Computed values

According to WC, orthorhombic Sn$_2$SiGeO$_8$ (space group Immm) (remark: doubtful: it includes the strain energy of another functional's geometry) has an energy of mixing from SnSiO4 and SnGeO4 in the Cmmm structure of 2.807 meV/atom.